Simulation summary

InGaZnO₄ (amorphous, low density, 5.24 g/cm³), Zn atom (neighbours O at 1.86, 1.96 and 1.98 Å; nearest metal Zn at 2.87 Å; 2.13 Å from the defect) at an O vacancy (charge +1; the missing O was bonded to 1 In, 1 Ga and 1 Zn; nearest metals In at 1.8 Å, Zn at 2.1 Å, Ga at 2.8 Å, In at 3.0 Å and Ga at 3.3 Å) by r2SCAN (remark: a learned potential made the glass; this form is never the stable one in HSE06) → s-like net spin within the atom's PAW radius 0.002 electrons, p-electron spin moment of the atom within its PAW sphere 0.005 electrons, d-orbital spin population in the atom's PAW sphere 0.007 electrons
the gas-phase reaction HfFCl3 → HfCl3 + F by r2SCAN-D4//PBE0-D3(BJ) (remark: not checked against measurements) → BDE at 298 K 659.2 kJ/mol
amorphous In-Zn-O with In:Zn = 1:2, Zn atom (bonded to 4 O at 1.96 to 2.09 Å), quenched sample no. 1, free of defects by r2SCAN with semicore states (remark: such values missed their lab check; a learned potential made the glass) → C_Q(⁶⁷Zn) 17.9 MHz
hydroxylated α-cristobalite SiO₂(101) with 4.9 single silanols per nm², reaction O-Hf(C5H5)(NMe2)2* + O3 → O-Hf(C5H5)(NMe2)(NMeCH2-OOOH)* (oxidant's insertion; following O-H* + HfCp(NMe2)3 → O-Hf(C5H5)(NMe2)2* + HNMe2; the grafted Hf is bonded to one O of the surface), lateral cell area of 1.63 nm² by HSE06-D3(BJ)//r2SCAN+rVV10 (remark: not checked against measurements; a barrierless path may exist; a higher saddle may lie on the way; a lower path may exist; an electron probably moves on adsorption; its electronic state is in doubt; one determinant describes ozone poorly; the surface has already gained unpaired spins) → activation energy from the adsorbed state 0.48 eV, max(Ej − Ei) over all states i and later states j of the reaction path 0.48 eV
amorphous Al2O3 with 7.2 OH per nm², hexafluoroacetylacetone (enol) adsorbed, 1.11 nm² cell, gas at 10 Pa by transition-state theory on HSE06-D3(BJ)//r2SCAN+rVV10 (remark: not checked against measurements; one patch of a glass that a learned potential made; the slab has a lower form) → log10 θeq of the intact molecule at 250 °C, neglecting reactions -3.9
cubic CoSi₂ [Fm3̄m], free-standing (110) nanofilm (thickness 1.13 nm), 6 layers of atoms, upper face decorated with ordered fluorine adatoms (5 nm⁻²), J ∥ [11̄0], T = 300 K by PBEsol on rescaled r2SCAN geometries (remark: not checked against measurements) → conductance per unit width in the ballistic limit 8.53 G₀/nm, ballistic conductance per unit area 0.586 ×10¹⁵ S/m², ballistic conductance per unit area relative to bulk 0.729, σ/σ_bulk (same constant τ) 0.498, ballistic conductance ratio G/G_clean (same crystallographic direction) 0.888
zinc-blende GaP, Asᵢ, ground-state configuration along the migration path by r2SCAN (remark: a rival form or path lies close; not checked against measurements) → defect relaxation volume in charge state -1 at EF = E_VBM 27.7 Å3, relaxation volume ΔV_rel of the -1 charge state, Fermi energy at the conduction band edge 30.7 Å3
gas-phase reaction TeF2 + NH3 → TeF(NH2) + HF by CCSD(T)//PBE0-D3(BJ) (remark: not checked against measurements; the barrier from the reactants' complex may be much higher) → apparent enthalpy barrier of the single step at 298 K, relative to infinitely separated reactants 63.1 kJ/mol
hexagonal Ti [P6₃/mmc], randomly distributed N interstitials, c = 12.0/100 per lattice site by PBEsol → typical nearest-neighbour N–N separation 3.22 angstrom, typical interatomic distance from nitrogen to the closest titanium atom 2.04 angstrom, typical nearest-neighbour Ti–Ti separation 2.83 angstrom
isolated neutral Si–Ba diatomic system, lowest-energy spin-unrestricted solution found by scalar-relativistic r2SCAN → net number of unpaired spins at a separation of 0.25 Å 4, net number of unpaired spins at a separation of 0.3 Å 4, net number of unpaired spins at a separation of 0.35 Å 2, net number of unpaired spins at a separation of 0.4 Å 2, net number of unpaired spins at a separation of 0.45 Å 2, net number of unpaired spins at a separation of 0.5 Å 2
perovskite SrTiO3, (111) film at +3% biaxial strain, space group Cc by PBEsol (remark: not checked against measurements) → total-energy difference (strained minus stress-free cell) 97.3 meV per formula unit, average in-plane stress (tensile positive) 8.3 GPa
(benzene)(1,3-cyclohexadiene)ruthenium adsorbed on Mo(110), with half a layer of O in threefold hollows (2×1), coverage 0.89 per nm², reacted: split into RuC6H8 (on Mo and O) and C6H6 (unbound), 6 Ru-C bonds opened by vdW-DF2 (remark: not checked against measurements; other products may be lower) → reactive adsorption energy E_ads vs. gas-phase adsorbate (more negative = stronger binding) -2.29 eV
the reaction CO* → C* + O* on Al-terminated RuAl(100) by harmonic transition-state theory on rev-vdW-DF2 (remark: this method missed its lab check on barriers) → base-10 logarithm of the forward reaction rate constant in s⁻¹ at 200 °C 4.5, base-10 logarithm of the forward reaction rate constant in s⁻¹ at 300 °C 5.7, base-10 logarithm of the forward reaction rate constant in s⁻¹ at 400 °C 6.5, log10 of the site-normalized backward rate constant in s⁻¹ at unit coverages, 300 °C 2.5, log10 of the reactive sticking coefficient at 300 °C -2.5
gas-phase dissociative electron attachment e⁻ + aniline → Ph + NH2⁻ by r2SCAN-D4//ωB97X-D3(BJ) (remark: not checked against measurements) → thermodynamic energy threshold E_thr at 0 K 3.64 eV
an isolated pair of neutral Zr and Mo atoms, lowest electronic state found, relative to the separate atoms by scalar-relativistic ωB97M-V (remark: not checked against measurements) → E_int at R = 0.7 Å 822.6 eV, E_int at R = 0.8 Å 503.8 eV, E_int at R = 0.9 Å 305.5 eV, E_int at R = 1 Å 183.7 eV, E_int at R = 1.1 Å 110.3 eV, E_int at R = 1.2 Å 65.83 eV
SiF₄ on a NiSi(010) surface terminated by both Ni and Si atoms (indexed with b < a < c) by rev-vdW-DF2 → change in zero-point energy upon adsorption 0.02 eV, net QTAIM charge on the adsorbate -0.06 e, ΔΦ upon adsorption (1 adsorbate per 1.16 nm²) -0.01 eV, harmonic ν_max of the adsorbate 981 1/cm
the reaction TiHF3* → TiF3* + H* on Al-terminated Al3Ti(110) by optB88-vdW//rev-vdW-DF2 (remark: this method puts whole depositions too far uphill) → ΔEr (each adsorbed species calculated separately) 0.55 eV
TaN [Fm-3m], in tension along [110], other stresses relaxed by r2SCAN (remark: this method missed its lab check; in r2SCAN the structure is unstable, or nearly so, even before it's strained; earlier instabilities weren't tested) → theoretical tensile strength, taken at the first true-stress peak 9.50 GPa, σ_ideal/E 0.058
F_Si in CsCl-type RuSi(110) (Ru/Si termination, site depth 4.2 Å) by r2SCAN+rVV10 on rescaled rev-vdW-DF2 geometries (remark: the same calculation in rev-vdW-DF2 missed its lab check on pure metals) → formation energy of substitutional F on the Si site relative to HF(g) − 1/2 H₂(g) and Si(s) 3.77 eV
gaseous NCO, name: the neutral radical of the isocyanato ligand by ωB97X-D3(BJ) → harm. freq. (mode 1/4, ascending) 532 1/cm, harm. freq. (mode 2/4, ascending) 612 1/cm, harm. freq. (mode 3/4, ascending) 1318 1/cm, harm. freq. (mode 4/4, ascending) 2029 1/cm
rock-salt Al₀.₇₅Sc₀.₂₅N with 18.8% Zr substitution and 6.25% compensating cation vacancies (both per cation site), zero external stress, random alloy modelled by one Al₂₄Sc₁₂Zr₉N₄₈ SQS by r2SCAN+rVV10 → effective number of nearest neighbors of Sc 5.7, average bond length of Sc 2.186 angstrom, effective number of nearest neighbors of Al 5.6, average bond length of Al 2.069 angstrom, effective number of nearest neighbors of Zr 5.7, average bond length of Zr 2.175 angstrom
first intermediate in the aqueous cleavage of the Sn-O bond of Sn(OH)3-OSn(OH)3 (a cluster model of SnO2) by F⁻, 1 further explicit water, etchant at 1 mol/L, a path on which the metal first binds the new group; at this point: with the bond whole and a new group other than water on the metal by B3LYP-D4/C-PCM → Sn–O(leaving group) distance 1.987 angstrom, interatomic distance between Sn and F in the new bond 2.038 angstrom, angle subtended at the central atom by the added group and the leaving group 89 deg
the reaction Rh(CH2CHCH2)3* → Rh(CH2CHCH2)2* + CH2CHCH2* on Si-terminated MnP-type RhSi(011) (axes b < a < c) by rev-vdW-DF2 (remark: this method missed its lab check; no saddle, and the path may rise further) → maximum energy along the proposed reaction path, relative to the adsorbed reactant 0.27 eV, Ea,app along the proposed path (gas-phase reactant as reference) -1.01 eV
substitutional nitrogen impurity (N_O) in an amorphous oxide of Ga and Zn in the atomic ratio 1:1, on a threefold-coordinated O site with Ga (1.84, 1.89 Å) and Zn (1.91 Å) neighbors in the pristine host by DD-PBE0 (remark: a learned potential made the glass; not checked against measurements, and a related check on crystals missed; a single hole may be bound too weakly; one site in one model) → E_CBM - E(+/0) 2.12 eV, E_CBM - E(0/-) 1.63 eV, E(+/0) - E_VBM 2.32 eV, E(0/-) - E_VBM 2.81 eV